Relaxed structures from a DFT study of interstitial H near the interface of pseudomorphic In0.5Ga0.5P on GaAs(001)

They can include metastable forms and reference structures, such as a clean host or a free molecule. Learned potentials proposed many of the starting structures, and made any amorphous part.

A periodic cell (As48Ga76HIn20P48, net moment 1 μB), relaxed in r2SCAN:
193
Lattice="11.3359 0 0 0 11.3359 0 0 0 33.8213" pbc="T T T"
Ga 2.831 2.835 0.627
Ga 8.5 2.834 0.625
Ga 2.831 8.502 0.625
Ga 8.499 8.502 0.626
Ga 5.666 0 0.659
Ga 11.333 0.001 0.66
Ga 5.665 5.668 0.66
Ga 11.333 5.669 0.66
As 1.406 1.436 2.058
As 7.075 1.436 2.056
As 4.262 4.227 2.058
As 9.93 4.226 2.057
As 1.406 7.105 2.057
As 7.073 7.104 2.058
As 4.262 9.893 2.056
As 9.93 9.895 2.058
Ga 2.834 5.665 3.449
Ga 8.502 5.663 3.448
Ga 2.835 11.33 3.447
Ga 8.503 11.333 3.45
Ga 0 2.831 3.491
Ga 5.671 2.83 3.489
Ga 0.001 8.499 3.49
Ga 5.668 8.498 3.491
As 4.254 1.397 4.878
As 9.917 1.403 4.886
As 1.425 4.253 4.884
As 7.094 4.252 4.885
As 4.248 7.071 4.886
As 9.918 7.07 4.881
As 1.426 9.92 4.885
As 7.093 9.921 4.884
Ga 2.844 2.82 6.285
Ga 8.506 2.827 6.301
Ga 0.002 5.662 6.3
Ga 5.672 5.659 6.301
Ga 2.837 8.494 6.301
Ga 8.506 8.493 6.293
Ga 0.005 11.328 6.301
Ga 5.672 11.327 6.303
As 1.433 1.407 7.705
As 7.09 1.407 7.717
As 4.259 4.229 7.705
As 9.926 4.242 7.716
As 1.42 7.075 7.716
As 7.093 7.076 7.71
As 4.258 9.906 7.717
As 9.925 9.904 7.71
Ga 0.023 2.825 9.116
Ga 5.675 2.823 9.132
Ga 2.838 5.64 9.116
Ga 8.507 5.661 9.132
Ga 0.002 8.492 9.131
Ga 5.677 8.486 9.126
Ga 2.841 11.324 9.132
Ga 8.511 11.322 9.126
As 4.258 1.408 10.55
As 9.956 1.401 10.519
As 7.096 4.236 10.545
As 4.265 7.045 10.521
As 1.424 9.901 10.545
As 7.095 9.901 10.542
As 1.422 4.239 10.552
As 9.926 7.075 10.552
Ga 8.553 2.823 11.923
Ga 2.841 8.447 11.924
Ga 2.841 2.823 11.969
Ga 5.673 5.649 11.964
Ga 0.005 5.658 11.972
Ga 8.508 8.489 11.97
Ga 0.012 11.325 11.962
Ga 5.679 11.32 11.954
As 7.158 1.395 13.319
As 4.252 9.859 13.322
As 1.424 1.406 13.39
As 4.245 4.248 13.394
As 9.919 4.247 13.387
As 1.431 7.065 13.385
As 7.094 7.059 13.382
As 9.926 9.916 13.381
Ga 5.763 2.835 14.69
Ga 2.816 11.235 14.735
Ga 11.334 2.829 14.8
Ga 2.835 5.666 14.844
Ga 8.498 5.654 14.831
Ga 0.005 8.494 14.785
Ga 5.671 8.486 14.774
Ga 8.514 11.325 14.818
As 4.568 1.111 15.895
As 9.918 1.442 16.226
As 7.054 4.227 16.231
As 1.351 4.28 16.238
As 4.256 7.117 16.227
As 9.923 7.108 16.217
As 7.114 9.849 16.209
As 1.396 9.902 16.229
H 3.658 2.158 16.877
Ga 11.324 0.019 17.635
Ga 5.646 5.683 17.639
Ga 11.304 5.702 17.638
Ga 5.742 11.255 17.634
Ga 8.492 2.842 17.663
Ga 2.824 8.511 17.667
Ga 8.518 8.485 17.659
Ga 2.65 3.04 17.87
P 7.122 1.346 18.954
P 1.411 1.352 19.015
P 4.174 4.426 19.043
P 9.842 4.352 18.962
P 1.456 7.023 18.968
P 7.128 7.012 18.96
P 4.181 10.024 18.954
P 9.85 10.017 18.957
Ga 2.82 0.026 20.406
Ga 8.486 0.016 20.398
In 5.643 2.848 20.38
In 11.285 2.862 20.42
Ga 8.481 5.681 20.402
In 5.652 8.518 20.376
In 11.321 8.526 20.383
Ga 2.814 5.741 20.456
P 4.106 1.448 21.812
P 9.75 1.443 21.827
P 7.196 4.248 21.806
P 1.529 4.263 21.816
P 9.773 7.114 21.803
P 4.112 7.153 21.845
P 1.537 9.925 21.809
P 7.202 9.92 21.802
In 5.657 0.014 23.215
In 11.321 0.018 23.215
Ga 2.816 2.855 23.241
In 5.655 5.684 23.217
In 11.317 5.69 23.225
Ga 8.489 8.516 23.235
Ga 8.472 2.849 23.251
Ga 2.82 8.542 23.262
P 1.52 1.434 24.646
P 4.121 4.266 24.646
P 9.784 4.265 24.648
P 7.192 7.1 24.645
P 9.789 9.931 24.643
P 7.182 1.43 24.655
P 1.521 7.106 24.65
P 4.124 9.948 24.661
Ga 2.821 0.023 26.067
Ga 8.49 0.011 26.059
In 5.65 2.849 26.078
In 11.322 2.849 26.072
Ga 2.821 5.683 26.059
Ga 8.489 5.682 26.061
In 5.657 8.515 26.073
In 11.321 8.518 26.076
P 4.122 1.42 27.491
P 9.792 1.414 27.482
P 1.524 4.274 27.482
P 7.192 4.274 27.483
P 4.125 7.083 27.482
P 9.792 7.084 27.485
P 1.524 9.944 27.484
P 7.194 9.94 27.484
In 5.659 0.009 28.929
In 11.326 0.011 28.93
Ga 2.822 2.847 28.881
Ga 8.493 2.842 28.876
In 5.658 5.678 28.93
In 11.327 5.678 28.929
Ga 2.825 8.512 28.876
Ga 8.493 8.511 28.879
P 7.21 1.449 30.318
P 1.541 1.45 30.319
P 4.113 4.232 30.319
P 9.781 4.23 30.317
P 1.543 7.118 30.317
P 7.21 7.117 30.319
P 4.114 9.899 30.317
P 9.781 9.899 30.318
Ga 2.828 0.005 31.711
Ga 8.496 0.004 31.711
Ga 2.828 5.674 31.712
Ga 8.496 5.672 31.711
In 5.662 2.839 31.757
In 11.329 2.84 31.758
In 5.662 8.507 31.758
In 11.33 8.507 31.757
P 4.187 1.328 33.156
P 9.854 1.328 33.156
P 1.475 4.343 33.156
P 7.143 4.343 33.156
P 4.187 6.996 33.156
P 9.854 6.996 33.156
P 1.475 10.011 33.156
P 7.143 10.011 33.156

A periodic cell (As48Ga76HIn20P48, net moment 1 μB), relaxed in r2SCAN:
193
Lattice="11.3359 0 0 0 11.3359 0 0 0 33.8213" pbc="T T T"
Ga 2.836 2.832 0.627
Ga 8.504 2.832 0.627
Ga 2.836 8.499 0.627
Ga 8.504 8.5 0.627
Ga 0.002 5.666 0.66
Ga 5.67 5.666 0.66
Ga 0.002 11.333 0.66
Ga 5.67 11.334 0.66
As 1.408 1.437 2.059
As 7.076 1.437 2.059
As 4.265 4.227 2.059
As 9.932 4.227 2.059
As 1.408 7.105 2.059
As 7.076 7.105 2.059
As 4.264 9.895 2.059
As 9.932 9.895 2.059
Ga 0.002 2.832 3.493
Ga 5.67 2.832 3.493
Ga 2.836 5.667 3.45
Ga 8.504 5.666 3.452
Ga 0.002 8.5 3.493
Ga 5.67 8.5 3.493
Ga 2.836 11.334 3.452
Ga 8.504 11.334 3.45
As 4.249 1.408 4.887
As 9.915 1.407 4.886
As 1.424 4.258 4.886
As 7.092 4.257 4.888
As 4.248 7.076 4.887
As 9.917 7.075 4.888
As 1.424 9.925 4.887
As 7.092 9.926 4.887
Ga 5.671 -0.001 6.305
Ga 2.837 2.835 6.3
Ga 8.505 2.832 6.301
Ga 0.003 5.667 6.305
Ga 5.67 5.667 6.304
Ga 2.836 8.5 6.301
Ga 8.504 8.501 6.3
Ga 0.001 11.334 6.303
As 1.417 1.42 7.712
As 7.087 1.417 7.719
As 4.254 4.249 7.718
As 9.923 4.247 7.717
As 1.419 7.085 7.719
As 7.086 7.086 7.715
As 4.254 9.917 7.717
As 9.921 9.916 7.718
Ga 2.833 0.003 9.126
Ga 0.004 2.832 9.133
Ga 5.671 2.834 9.133
Ga 2.837 5.668 9.136
Ga 8.505 5.667 9.129
Ga 0.002 8.501 9.133
Ga 5.671 8.501 9.132
Ga 8.504 11.335 9.136
As 4.248 1.419 10.543
As 9.925 1.417 10.55
As 1.419 4.247 10.55
As 7.09 4.25 10.546
As 4.256 7.088 10.55
As 9.921 7.083 10.546
As 1.418 9.923 10.543
As 7.085 9.915 10.55
Ga 2.839 2.833 11.97
Ga 8.508 2.836 11.964
Ga 0.001 5.665 11.961
Ga 5.675 5.668 11.961
Ga 2.838 8.513 11.958
Ga 8.504 8.497 11.965
Ga 0.003 11.333 11.966
Ga 5.66 11.335 11.954
As 1.425 1.408 13.384
As 7.08 1.411 13.36
As 4.253 4.263 13.378
As 9.92 4.256 13.385
As 1.422 7.09 13.36
As 7.094 7.075 13.384
As 4.247 9.93 13.385
As 9.913 9.922 13.379
Ga 2.834 0.003 14.827
Ga 0.007 2.83 14.786
Ga 5.681 2.838 14.771
Ga 2.839 5.694 14.791
Ga 8.508 5.665 14.823
Ga 5.671 8.502 14.778
Ga 11.335 8.493 14.772
Ga 8.479 11.333 14.793
As 4.29 1.432 16.209
As 9.902 1.416 16.181
As 7.085 4.224 16.219
As 1.432 4.261 16.18
As 4.271 7.105 16.21
As 9.938 7.098 16.22
As 1.416 9.873 16.21
As 7.079 9.891 16.212
Ga 2.916 2.904 17.599
Ga 0.012 5.655 17.621
Ga 5.686 5.676 17.614
Ga 8.5 8.489 17.649
Ga 5.681 11.326 17.622
Ga 11.275 11.262 17.568
Ga 8.515 2.823 17.655
Ga 2.845 8.489 17.654
H 0.397 2.445 17.926
P 1.26 1.559 18.734
P 1.478 6.995 18.95
P 4.191 10.007 18.941
P 7.146 1.329 18.95
P 9.859 4.342 18.959
P 4.23 4.354 18.96
P 7.138 7.007 18.952
P 9.852 9.974 18.96
In 5.679 2.827 20.377
Ga 2.841 5.672 20.387
Ga 8.495 5.675 20.383
In 0.008 8.49 20.378
In 5.66 8.508 20.364
Ga 2.827 11.328 20.394
Ga 8.499 11.329 20.387
In 11.288 2.884 20.475
P 4.118 1.434 21.797
P 9.773 1.406 21.826
P 7.222 4.236 21.799
P 1.569 4.253 21.825
P 4.122 7.1 21.798
P 9.787 7.094 21.799
P 1.551 9.891 21.808
P 7.212 9.904 21.796
In 5.666 0.001 23.206
Ga 2.847 2.83 23.244
Ga 8.493 2.829 23.244
In 0 5.677 23.222
In 5.67 5.665 23.205
Ga 2.831 8.49 23.241
Ga 8.502 8.5 23.228
In 0.009 11.319 23.22
P 1.537 1.415 24.641
P 7.199 1.412 24.648
P 9.803 4.246 24.641
P 4.141 4.251 24.645
P 7.203 7.083 24.636
P 4.134 9.916 24.636
P 9.8 9.911 24.643
P 1.537 7.08 24.657
In 0.002 2.83 26.07
In 5.669 2.831 26.075
Ga 2.836 5.66 26.063
Ga 8.502 5.666 26.053
In 0 8.499 26.075
In 5.669 8.5 26.065
Ga 2.837 11.332 26.055
Ga 8.504 11.332 26.057
P 4.134 1.401 27.481
P 9.804 1.401 27.48
P 1.536 4.256 27.484
P 7.205 4.262 27.48
P 4.137 7.071 27.479
P 9.802 7.068 27.481
P 1.536 9.93 27.48
P 7.203 9.927 27.479
Ga 2.835 2.828 28.878
Ga 8.505 2.832 28.875
In 0.002 5.664 28.927
In 5.67 5.666 28.926
Ga 2.836 8.499 28.874
Ga 8.502 8.498 28.875
In 0.002 11.334 28.928
In 5.67 11.332 28.926
P 1.55 1.44 30.319
P 7.218 1.44 30.315
P 4.122 4.222 30.315
P 9.79 4.221 30.317
P 1.55 7.109 30.315
P 7.218 7.109 30.317
P 4.122 9.89 30.316
P 9.789 9.889 30.315
Ga 2.836 5.665 31.71
Ga 8.504 5.665 31.711
Ga 2.836 11.332 31.711
Ga 8.504 11.333 31.71
In 0.002 2.832 31.758
In 5.67 2.832 31.756
In 0.002 8.499 31.756
In 5.67 8.499 31.757
P 4.192 1.324 33.156
P 9.859 1.324 33.156
P 1.481 4.339 33.156
P 7.149 4.339 33.156
P 4.191 6.992 33.156
P 9.86 6.992 33.156
P 1.48 10.006 33.156
P 7.149 10.007 33.156

A periodic cell (As48Ga76HIn20P48, charge +1), relaxed in r2SCAN:
193
Lattice="11.3359 0 0 0 11.3359 0 0 0 33.8213" pbc="T T T"
Ga 2.834 2.833 0.628
Ga 8.502 2.834 0.628
Ga 2.834 8.501 0.628
Ga 8.502 8.502 0.628
Ga 0 -0.001 0.662
Ga 5.669 -0.001 0.662
Ga 0 5.668 0.661
Ga 5.668 5.667 0.662
As 1.404 1.44 2.058
As 7.072 1.441 2.057
As 4.26 4.231 2.058
As 9.928 4.231 2.057
As 1.404 7.108 2.057
As 7.072 7.109 2.058
As 4.261 9.899 2.058
As 9.928 9.899 2.058
Ga 2.832 0.002 3.448
Ga 8.499 0.003 3.447
Ga 2.832 5.671 3.447
Ga 8.5 5.67 3.448
Ga 5.666 2.836 3.49
Ga 11.333 2.837 3.49
Ga 5.666 8.505 3.49
Ga 11.334 8.504 3.49
As 4.242 1.414 4.883
As 9.908 1.414 4.882
As 1.417 4.265 4.882
As 7.085 4.264 4.883
As 4.241 7.082 4.883
As 9.91 7.082 4.883
As 1.417 9.932 4.883
As 7.085 9.932 4.883
Ga 5.663 0.006 6.297
Ga 11.329 0.006 6.295
Ga 2.829 2.841 6.291
Ga 8.497 2.84 6.293
Ga 5.662 5.674 6.296
Ga 11.331 5.674 6.297
Ga 2.829 8.508 6.293
Ga 8.497 8.508 6.292
As 1.407 1.429 7.706
As 7.077 1.426 7.712
As 4.244 4.258 7.71
As 9.912 4.257 7.711
As 1.409 7.094 7.712
As 7.077 7.095 7.709
As 4.244 9.925 7.711
As 9.912 9.926 7.71
Ga 2.822 0.012 9.115
Ga 8.494 0.008 9.123
Ga 5.66 2.844 9.12
Ga 11.329 2.842 9.12
Ga 2.827 5.677 9.123
Ga 8.493 5.678 9.119
Ga 5.661 8.51 9.12
Ga 11.327 8.511 9.12
As 4.236 1.431 10.534
As 9.911 1.429 10.54
As 1.407 4.259 10.54
As 7.073 4.262 10.537
As 4.244 7.098 10.541
As 9.908 7.099 10.537
As 1.405 9.933 10.535
As 7.074 9.926 10.54
Ga 5.648 0.01 11.937
Ga 11.324 0.01 11.948
Ga 8.491 2.847 11.945
Ga 5.66 5.68 11.949
Ga 11.324 5.681 11.941
Ga 2.825 8.523 11.941
Ga 2.825 2.847 11.952
Ga 8.491 8.511 11.953
As 7.064 1.424 13.35
As 1.414 1.418 13.37
As 4.235 4.274 13.371
As 9.899 4.276 13.363
As 1.408 7.104 13.352
As 7.078 7.09 13.375
As 4.236 9.939 13.371
As 9.9 9.939 13.372
Ga 11.323 2.849 14.74
Ga 2.824 0.011 14.802
Ga 8.458 0.009 14.775
Ga 5.661 2.847 14.755
Ga 2.825 5.711 14.777
Ga 8.491 5.681 14.804
Ga 5.655 8.516 14.764
Ga 11.324 8.511 14.756
As 4.262 1.445 16.201
As 9.874 1.464 16.152
As 7.059 4.243 16.201
As 1.383 4.283 16.156
As 4.25 7.125 16.208
As 9.919 7.123 16.201
As 1.401 9.901 16.204
As 7.056 9.91 16.209
Ga 2.866 2.937 17.542
Ga 11.234 11.314 17.506
Ga 5.68 0.03 17.617
Ga 8.487 2.852 17.63
Ga 5.66 5.681 17.601
Ga 11.32 5.685 17.598
Ga 8.492 8.512 17.634
Ga 2.803 8.488 17.65
P 1.259 1.557 18.681
P 7.157 1.337 18.943
P 4.198 4.345 18.942
P 9.836 4.365 18.929
P 1.47 6.984 18.947
P 7.143 7 18.93
P 4.22 9.977 18.945
P 9.858 10.007 18.94
H 2.052 0.712 19.511
In 5.687 2.838 20.34
In 11.331 8.486 20.34
In 11.271 2.901 20.395
Ga 2.837 5.662 20.392
Ga 8.492 5.679 20.384
In 5.701 8.462 20.383
Ga 8.505 11.333 20.386
Ga 3.177 11.006 20.754
P 4.18 1.445 21.846
P 9.796 1.416 21.796
P 1.563 4.22 21.797
P 7.221 4.231 21.79
P 4.127 7.082 21.804
P 9.798 7.094 21.791
P 7.229 9.897 21.795
P 1.527 9.829 21.869
In 0.002 0.012 23.241
Ga 8.512 2.831 23.231
In 0.008 5.658 23.209
In 5.68 5.653 23.218
Ga 8.515 8.492 23.234
Ga 2.822 2.826 23.269
Ga 2.854 8.436 23.295
In 5.729 11.313 23.27
P 4.143 4.239 24.644
P 9.809 4.244 24.634
P 7.211 7.079 24.635
P 4.146 9.903 24.649
P 9.809 9.907 24.642
P 1.541 1.408 24.66
P 7.233 1.425 24.662
P 1.531 7.049 24.669
In 5.674 2.828 26.087
In 11.335 2.834 26.084
Ga 2.843 5.645 26.08
Ga 8.508 5.662 26.058
In 0.004 8.494 26.085
In 5.683 8.486 26.086
Ga 2.846 11.321 26.074
Ga 8.52 11.326 26.075
P 4.142 1.395 27.485
P 9.812 1.398 27.488
P 1.538 4.25 27.491
P 7.21 4.261 27.48
P 4.141 7.061 27.484
P 9.805 7.063 27.481
P 1.54 9.922 27.484
P 7.211 9.925 27.483
Ga 2.839 2.823 28.888
Ga 8.506 2.83 28.883
In 0.004 5.663 28.938
In 5.676 5.661 28.939
Ga 2.841 8.493 28.884
Ga 8.508 8.495 28.884
In 0.009 11.329 28.94
In 5.676 11.328 28.938
P 1.553 1.438 30.322
P 7.22 1.441 30.317
P 4.123 4.218 30.318
P 9.79 4.22 30.318
P 1.551 7.108 30.318
P 7.22 7.109 30.319
P 4.123 9.887 30.317
P 9.792 9.887 30.317
Ga 2.837 5.664 31.714
Ga 8.505 5.665 31.716
Ga 2.838 11.331 31.717
Ga 8.505 11.333 31.714
In 0.003 2.831 31.763
In 5.671 2.83 31.764
In 0.003 8.498 31.763
In 5.671 8.498 31.764
P 4.191 1.324 33.157
P 9.858 1.325 33.156
P 1.48 4.34 33.156
P 7.147 4.341 33.156
P 4.19 6.992 33.156
P 9.858 6.993 33.156
P 1.48 10.008 33.157
P 7.148 10.009 33.156

A periodic cell (As48Ga76HIn20P48, charge +1), relaxed in r2SCAN:
193
Lattice="11.3359 0 0 0 11.3359 0 0 0 33.8213" pbc="T T T"
Ga 2.833 2.833 0.626
Ga 8.502 2.833 0.627
Ga 2.833 8.501 0.627
Ga 8.501 8.501 0.626
Ga -0.001 -0.001 0.66
Ga 5.667 -0.001 0.66
Ga -0.001 5.667 0.66
Ga 5.667 5.667 0.66
As 1.405 1.439 2.058
As 7.073 1.439 2.058
As 4.261 4.23 2.058
As 9.93 4.229 2.059
As 1.405 7.107 2.058
As 7.073 7.107 2.058
As 4.261 9.898 2.059
As 9.929 9.898 2.058
Ga 2.834 0.003 3.448
Ga 8.502 0.002 3.447
Ga 2.835 5.671 3.447
Ga 8.503 5.67 3.448
Ga 0.001 2.836 3.49
Ga 5.669 2.837 3.489
Ga 0.001 8.504 3.49
Ga 5.669 8.504 3.49
As 4.247 1.413 4.885
As 9.914 1.412 4.885
As 1.423 4.263 4.885
As 7.091 4.262 4.885
As 4.247 7.08 4.885
As 9.915 7.08 4.885
As 1.422 9.93 4.885
As 7.09 9.931 4.885
Ga 0.001 0.004 6.298
Ga 5.67 0.006 6.297
Ga 2.838 2.842 6.293
Ga 8.504 2.839 6.294
Ga 0.002 5.673 6.297
Ga 5.67 5.674 6.298
Ga 2.836 8.508 6.294
Ga 8.504 8.507 6.294
As 1.419 1.426 7.71
As 7.086 1.425 7.714
As 4.255 4.257 7.716
As 9.922 4.256 7.714
As 1.418 7.093 7.714
As 7.087 7.093 7.714
As 4.253 9.925 7.714
As 9.92 9.922 7.716
Ga 2.836 0.011 9.12
Ga 8.502 0.007 9.125
Ga 0.005 2.841 9.12
Ga 5.674 2.843 9.124
Ga 2.839 5.679 9.125
Ga 8.506 5.677 9.123
Ga 0.002 8.506 9.124
Ga 5.672 8.511 9.122
As 4.255 1.428 10.542
As 9.924 1.427 10.539
As 1.42 4.258 10.541
As 7.09 4.26 10.545
As 4.256 7.101 10.545
As 9.921 7.093 10.547
As 1.417 9.93 10.538
As 7.085 9.925 10.547
Ga 11.33 0.002 11.947
Ga 2.842 2.848 11.948
Ga 8.516 2.847 11.949
Ga 0.004 5.67 11.949
Ga 5.679 5.686 11.948
Ga 2.841 8.528 11.947
Ga 5.667 0.01 11.951
Ga 8.504 8.51 11.958
As 1.424 1.417 13.36
As 7.107 1.414 13.361
As 4.254 4.275 13.368
As 9.924 4.264 13.384
As 1.419 7.105 13.353
As 7.094 7.089 13.381
As 4.245 9.947 13.386
As 9.912 9.936 13.38
Ga 5.71 2.86 14.732
Ga 2.806 0.013 14.804
Ga 8.498 0.006 14.814
Ga 0 2.809 14.757
Ga 2.851 5.726 14.768
Ga 8.512 5.679 14.809
Ga 5.671 8.519 14.766
Ga 11.334 8.508 14.764
As 4.303 1.44 16.178
As 9.93 1.436 16.221
As 7.088 4.24 16.209
As 1.375 4.298 16.16
As 4.272 7.126 16.21
As 9.929 7.12 16.212
As 1.403 9.894 16.213
As 7.064 9.909 16.218
Ga 3.171 3.233 17.333
Ga 5.681 0.007 17.646
Ga 8.504 2.838 17.648
Ga 5.725 5.725 17.601
Ga 11.328 5.705 17.636
Ga 8.477 8.49 17.647
Ga 11.228 11.222 17.597
Ga 2.837 8.508 17.651
H 2.13 1.737 18.239
P 9.862 4.344 18.938
P 7.154 1.336 18.952
P 4.275 4.42 18.986
P 1.474 7.017 18.951
P 7.153 7.013 18.965
P 9.808 9.95 18.973
P 4.193 10.003 18.953
P 1.247 1.07 19.149
In 5.678 2.806 20.383
In 11.288 2.877 20.417
Ga 2.818 5.702 20.404
Ga 8.499 5.659 20.4
In 5.666 8.502 20.381
In 11.319 8.481 20.39
Ga 8.487 11.328 20.408
Ga 2.846 11.228 20.484
P 4.107 1.418 21.794
P 9.776 1.418 21.812
P 1.56 4.237 21.792
P 7.21 4.226 21.799
P 4.123 7.097 21.808
P 9.779 7.079 21.81
P 7.207 9.901 21.808
P 1.525 9.846 21.855
Ga 2.831 2.824 23.242
Ga 8.489 2.822 23.249
In 5.667 5.657 23.22
In 11.334 5.655 23.223
Ga 8.494 8.492 23.243
In 5.659 11.328 23.225
In 11.326 11.328 23.236
Ga 2.831 8.466 23.276
P 1.531 1.413 24.642
P 7.192 1.409 24.647
P 4.13 4.239 24.639
P 9.797 4.237 24.64
P 7.196 7.077 24.642
P 4.128 9.908 24.647
P 9.792 9.905 24.646
P 1.527 7.058 24.661
In 5.662 2.827 26.081
In 11.33 2.826 26.08
Ga 2.831 5.648 26.073
Ga 8.499 5.66 26.06
In 5.665 8.493 26.08
In 11.33 8.492 26.081
Ga 2.83 11.328 26.065
Ga 8.494 11.326 26.065
P 4.129 1.396 27.482
P 9.796 1.395 27.48
P 1.529 4.25 27.487
P 7.199 4.258 27.479
P 4.13 7.062 27.481
P 9.796 7.062 27.481
P 1.529 9.925 27.48
P 7.197 9.923 27.483
Ga 2.83 2.824 28.885
Ga 8.498 2.828 28.879
In 5.667 5.662 28.933
In 11.333 5.662 28.934
Ga 2.831 8.495 28.879
Ga 8.499 8.495 28.881
In 5.664 11.33 28.934
In 11.332 11.329 28.933
P 1.544 1.436 30.319
P 7.213 1.439 30.316
P 4.117 4.218 30.317
P 9.784 4.218 30.316
P 1.545 7.107 30.316
P 7.213 7.106 30.318
P 4.116 9.886 30.316
P 9.784 9.886 30.317
Ga 2.833 5.664 31.712
Ga 8.5 5.664 31.713
Ga 2.832 11.331 31.713
Ga 8.5 11.333 31.712
In 5.667 2.831 31.76
In 11.334 2.831 31.76
In 5.666 8.499 31.76
In 11.335 8.498 31.76
P 4.188 1.324 33.156
P 9.855 1.324 33.156
P 1.477 4.339 33.155
P 7.145 4.339 33.156
P 4.187 6.992 33.156
P 9.856 6.992 33.156
P 1.476 10.007 33.157
P 7.144 10.007 33.156

A periodic cell (As48Ga76HIn20P48, charge +1), relaxed in r2SCAN:
193
Lattice="11.3359 0 0 0 11.3359 0 0 0 33.8213" pbc="T T T"
Ga 2.834 2.835 0.627
Ga 8.502 2.835 0.627
Ga 2.834 8.503 0.627
Ga 8.502 8.503 0.626
Ga 0 0.001 0.66
Ga 5.668 0.001 0.661
Ga 0 5.668 0.66
Ga 5.668 5.669 0.66
As 1.405 1.44 2.059
As 7.073 1.44 2.059
As 4.262 4.23 2.059
As 9.93 4.23 2.059
As 1.405 7.107 2.059
As 7.073 7.108 2.059
As 4.261 9.898 2.059
As 9.929 9.898 2.059
Ga 2.832 0 3.449
Ga 8.5 0 3.448
Ga 2.832 5.668 3.449
Ga 8.5 5.668 3.449
Ga 5.666 2.834 3.49
Ga 11.334 2.834 3.491
Ga 5.666 8.502 3.491
Ga 11.334 8.501 3.49
As 4.244 1.41 4.887
As 9.911 1.409 4.886
As 1.42 4.259 4.887
As 7.087 4.259 4.886
As 4.243 7.077 4.887
As 9.911 7.077 4.887
As 1.418 9.927 4.886
As 7.087 9.927 4.887
Ga 5.664 -0.001 6.3
Ga 2.832 2.835 6.296
Ga 8.498 2.833 6.295
Ga 5.664 5.667 6.299
Ga 11.332 5.667 6.3
Ga 2.829 8.502 6.295
Ga 8.498 8.501 6.296
Ga 11.33 11.333 6.299
As 1.41 1.417 7.712
As 7.08 1.418 7.716
As 9.915 4.249 7.716
As 4.248 4.25 7.718
As 1.411 7.086 7.716
As 7.079 7.085 7.716
As 4.246 9.917 7.716
As 9.913 9.916 7.718
Ga 2.825 0 9.122
Ga 5.666 2.834 9.126
Ga 11.331 2.831 9.122
Ga 2.829 5.67 9.127
Ga 8.495 5.666 9.125
Ga 5.66 8.5 9.124
Ga 11.329 8.498 9.126
Ga 8.492 11.333 9.127
As 4.241 1.42 10.54
As 9.913 1.417 10.543
As 1.41 4.247 10.541
As 7.08 4.249 10.55
As 4.246 7.088 10.55
As 9.911 7.082 10.547
As 1.409 9.915 10.544
As 7.072 9.915 10.547
Ga 11.325 5.657 11.947
Ga 5.644 11.331 11.946
Ga 11.324 11.33 11.947
Ga 2.834 2.842 11.953
Ga 8.502 2.833 11.956
Ga 5.662 5.668 11.956
Ga 2.827 8.506 11.957
Ga 8.486 8.494 11.954
As 1.416 1.409 13.363
As 7.064 1.414 13.356
As 4.239 4.263 13.381
As 9.913 4.252 13.386
As 1.419 7.062 13.363
As 7.08 7.074 13.383
As 4.229 9.931 13.388
As 9.9 9.922 13.369
Ga 11.311 8.463 14.733
Ga 2.823 0.03 14.808
Ga 0.027 2.837 14.761
Ga 5.662 2.838 14.765
Ga 2.83 5.673 14.815
Ga 8.493 5.661 14.811
Ga 5.654 8.501 14.768
Ga 8.447 11.322 14.771
As 4.266 1.446 16.218
As 9.865 1.472 16.163
As 1.412 4.231 16.223
As 7.062 4.233 16.212
As 4.252 7.117 16.217
As 9.921 7.096 16.211
As 1.405 9.858 16.18
As 7.058 9.89 16.213
Ga 10.95 11.014 17.311
Ga 2.953 2.95 17.641
Ga 5.682 5.696 17.612
Ga 11.334 5.667 17.614
Ga 8.452 8.452 17.64
Ga 5.662 11.334 17.617
Ga 8.463 2.842 17.669
Ga 2.827 8.487 17.679
H 1.14 0.706 18.115
P 9.85 4.34 18.934
P 4.197 10.001 18.95
P 7.124 1.332 18.951
P 4.252 4.394 18.977
P 1.469 6.987 18.953
P 7.133 6.993 18.964
P 9.789 9.933 18.988
P 1.716 1.539 19.127
Ga 8.466 0.015 20.404
In 5.687 2.848 20.391
In 11.282 2.877 20.406
Ga 2.84 5.68 20.408
Ga 8.509 5.672 20.4
In 0.027 8.489 20.385
In 5.667 8.501 20.381
Ga 2.934 11.317 20.474
P 4.172 1.447 21.846
P 9.785 1.416 21.799
P 1.556 4.238 21.802
P 7.233 4.246 21.808
P 4.123 7.104 21.808
P 9.799 7.101 21.799
P 1.557 9.915 21.801
P 7.215 9.901 21.804
In 0.008 0.002 23.224
Ga 8.511 2.838 23.244
In 0.011 5.674 23.224
In 5.675 5.673 23.22
Ga 2.841 8.506 23.245
Ga 8.512 8.502 23.239
Ga 2.84 2.839 23.254
In 5.7 11.333 23.253
P 1.539 1.421 24.643
P 4.141 4.257 24.643
P 9.813 4.252 24.64
P 1.542 7.092 24.644
P 7.21 7.091 24.639
P 4.139 9.92 24.646
P 9.808 9.919 24.64
P 7.225 1.426 24.656
Ga 2.839 0.002 26.064
Ga 8.517 0.002 26.07
In 0.006 2.838 26.08
In 5.674 2.838 26.079
Ga 2.841 5.673 26.064
Ga 8.508 5.67 26.058
In 0.005 8.505 26.078
In 5.675 8.502 26.078
P 4.139 1.407 27.479
P 9.812 1.407 27.485
P 1.541 4.268 27.479
P 7.209 4.268 27.479
P 4.14 7.075 27.481
P 9.806 7.073 27.478
P 1.539 9.935 27.48
P 7.209 9.935 27.479
In 0.007 0.001 28.936
In 5.673 0.002 28.931
Ga 2.839 2.837 28.879
Ga 8.506 2.837 28.879
In 0.004 5.67 28.931
In 5.673 5.669 28.933
Ga 2.838 8.504 28.879
Ga 8.506 8.503 28.878
P 1.554 1.447 30.317
P 7.22 1.446 30.315
P 4.123 4.226 30.316
P 9.791 4.227 30.316
P 1.552 7.114 30.315
P 7.22 7.114 30.316
P 4.123 9.895 30.315
P 9.791 9.893 30.316
Ga 2.837 0.002 31.712
Ga 8.504 0.001 31.711
Ga 2.836 5.67 31.711
Ga 8.504 5.669 31.712
In 0.002 2.835 31.759
In 5.67 2.835 31.759
In 0.002 8.502 31.759
In 5.67 8.503 31.759
P 4.191 1.328 33.156
P 9.858 1.328 33.155
P 1.48 4.343 33.155
P 7.148 4.343 33.156
P 4.191 6.996 33.156
P 9.859 6.995 33.156
P 1.48 10.011 33.155
P 7.147 10.011 33.155
